Calculated properties

bixbyite indium oxide (#206), Ca_In, In site with C2 symmetry, charge state +1, free-carrier scattering neglected, defect concentration 1 × 10²⁰ cm⁻³ by HSE06 (partly with r2SCAN force constants) + T-matrix and Boltzmann transport (remark: the same calculation in r2SCAN missed its lab check on dopants that give free carriers; the defect's scattering is probably a little low) => phonon thermal conductivity at 300 K with mean free paths limited to 20 nm by boundary scattering 3.39 W/(m·K), phonon thermal conductivity at 300 K with mean free paths limited to 100 nm by boundary scattering 5.40 W/(m·K), phonon thermal conductivity at 300 K with mean free paths limited to 1000 nm by boundary scattering 8.85 W/(m·K)
vanadium in place of silicon close to where SiO2 meets the polar surfaces of the 4H polytype of SiC, site bound to 4 C in 4H-SiC, 1.3 Å from interface 2, where its (000-1) carbon face meets SiO2 by HSE06 (remark: one site in one model; this method missed its lab check) => A_iso(51V) of the atom with the highest spin population, q = 0 -112.2 MHz
breaking of the silicon-silicon bond in Si(SiH3)(OH)2-SiH3 (a molecular model of silicon) by the OH⁻ ion in water, with 6 extra explicit water molecules and 1 M etchant, via an associative route by PBE0-D3(BJ)/SMD//B3LYP-D4 (remark: this method missed its lab check) => G(product complex) − G(separated reactants) at 25 °C -118.5 kJ/mol
CHCCHCHCC* → CCCHCHCC* + H* on Rh(100) by harmonic transition-state theory on RPBE//rev-vdW-DF2 => decadic logarithm of the forward rate coefficient in s⁻¹ at 200 °C 5.6, decadic logarithm of the forward rate coefficient in s⁻¹ at 300 °C 7.0, decadic logarithm of the forward rate coefficient in s⁻¹ at 400 °C 8.0, 300 °C reverse rate constant per site at unit coverages, log10(k/s⁻¹) 7.1
the reaction CH3NN* → CH2NN* + H* on Pt(111) by rev-vdW-DF2 (remark: this method missed its lab check) => E_a from the adsorbed reactant 1.10 eV
hexagonal lanthanum oxide, N_O-Zr_La pair, charge +1, spin 1/2, on the O site with 6 La at a mean 2.73 Å, about C1 symmetry, nucleus: La with 6 O at 2.36 to 2.81 Å and 1 N at 2.64 Å, 2.64 Å from the atom with the most spin by DD-PBE0 on HSE06 geometries (remark: this charge is never the stable one; the isotropic part lacks core polarization) => ¹³⁹La Fermi contact hyperfine coupling 138 MHz, ¹³⁹La dipolar hyperfine term A_dip (A∥ = A_iso + 2A_dip) 41.4 MHz
amorphous Ga-Zn oxide (Ga:Zn = 1:1), Ga atom (neighbours O at 1.83, 1.85, 1.85 and 1.92 Å; nearest metal Zn at 2.71 Å; 7.12 Å from the defect) at an O vacancy holding one H (charge 0; as H on metal; the missing O was bonded to 2 Ga and 1 Zn; nearest metals Ga at 1.9 Å, Ga at 2.0 Å, Zn at 3.4 Å, Ga at 3.7 Å and Ga at 3.7 Å) by LAK on r2SCAN geometries (remark: not checked against measurements; a learned potential made the glass; the isotropic part lacks core polarization; this form is never the stable one in HSE06) => ⁶⁹Ga isotropic hyperfine coupling constant 28.2 MHz, smallest-magnitude principal value of the ⁶⁹Ga hyperfine tensor 26.3 MHz, ⁶⁹Ga hyperfine principal value (intermediate in magnitude) 26.7 MHz, largest-magnitude ⁶⁹Ga A-tensor principal component 31.5 MHz
atomic Nb on Si-terminated NbSi2(10-12) with 9.8 Si per nm² preadsorbed, simulation cell of 1.53 nm² in the surface plane by RPBE//rev-vdW-DF2 (remark: the same calculation in rev-vdW-DF2 missed its lab check on clean surfaces; the surface itself rearranges) => formation energy with solid elemental Nb as reference -1.02 eV, shift in adsorption energy vs. the clean surface (positive if weaker) -1.18 eV
amorphous indium-gallium oxide (3:1 In:Ga), O atom (bonded to 3 In and 1 Ga; 3.41 Å from the defect) at an O vacancy holding one H (charge +1; as H on metal; the missing O was bonded to 3 In and 1 Ga; nearest metals Ga at 2.0 Å, In at 2.1 Å, In at 2.2 Å, In at 2.4 Å and In at 3.6 Å) by r2SCAN (remark: such values missed their lab check; a learned potential made the glass) => ¹⁷O NMR quadrupolar coupling parameter C_Q 2.68 MHz, quadrupolar asymmetry 0.33
TaN (P-6m2), cleavage through a sheet of B on N sites in the (10-10) plane, WC-type structure, 2.95 B per nm² or 1 per 4 primitive cells of the plane, neutral cell, cut between atomic planes 1.70 Å apart, with N outermost on one side and Ta on the other, with B in the crystal before cleaving by r2SCAN (remark: r2SCAN probably overstates the clean faces' magnetism) => net Bader charge of boron -1.33 e, closest B-Ta contact 2.229 Å, elongation along the sheet normal 0.06 Å
a Se vacancy with added NH near the interface of amorphous HfO2 on monolayer WSe2, 1.6 Å into the monolayer WSe2 from interface 1 by HISS (remark: one site in one model; one charge is only metastable; the same calculation in HSE06 missed its lab check) => trap level E_t(0/-1) measured from E_V of the WSe2 monolayer 2.04 eV
Si0.5Ge0.5(100)-(2×1), with one Cl on each dimer atom, C atom (in C2H4; bonded to 2 H and C, and to Ge of the surface) of reacted C2H4 (inserted into a surface Ge-Si bond), coverage 0.82 per nm² by r2SCAN+rVV10 (remark: one random arrangement of the alloy; other products may be lower) => d_C-H 1.09 Å, d(C–C) 1.51 Å, adsorbate–substrate bond distance d(C–Ge) 1.96 Å, height above the topmost non-hydrogen atom of the adsorbate-free surface -0.4 Å